{"formula": "ordered Ga₀.₅Al₀.₅Sb", "sg": "#115", "case": "palladium substituting for aluminum (Pd_Al), alloy with ordered site occupancies", "xc": "HSE06", "remark": "this charge state isn't settled", "distance from the Pd atom to its nearest neighbour, Sb (charge +1) [Å]": 2.56, "displacement of the Pd atom from the lattice site (charge +1) [Å]": 0.18}